First-principles data

At the ωB97X-D3(BJ) level, gaseous CoHF2 (name: difluorohydridocobalt) shows a Co-H distance of 1.448 Å, a Co-F distance (center to ligand) of 1.715 Å, a F-Co-F angle of 170 degrees, a smallest F-Co-H angle of 92 degrees and a largest F-Co-H angle of 98 degrees. According to ωB97X-D3(BJ), gaseous CoH2F⁻ (quartet, anion of: fluorodihydridocobalt) (remark: a structure keeps a stray imaginary mode) has a Co-H distance (center to ligand) of 1.663 Å, a Co-F distance of 1.869 Å, a F-Co-H angle of 118 degrees and a H-Co-H angle of 123 degrees. At the ωB97X-D3(BJ) level, gaseous CoHF⁺ (triplet, cation of: fluorohydridocobalt) shows a Co-H distance of 1.490 Å, a Co-F distance of 1.666 Å and a F-Co-H angle of 91 degrees. According to ωB97X-D3(BJ), the gas-phase ligand exchange CoCp2 + AlH3 → CoHCp + AlH2Cp has a Co-H distance (new bond in the first product) of 1.57 Å, a Co-H Mayer bond order (new bond in the first product) of 0.98, a Hirshfeld charge on the Co in the first product of 0.26 e, a Al-C distance (new bond in the second product) of 2.23 Å, a Al-C Mayer bond order (new bond in the second product) of 1.88 and a Hirshfeld charge on the Al in the second product of 0.40 e. At the ωB97X-D3(BJ) level, gaseous CoH⁺ (quartet, cation of: cobalt monohydride) shows a Co-H distance of 1.519 Å.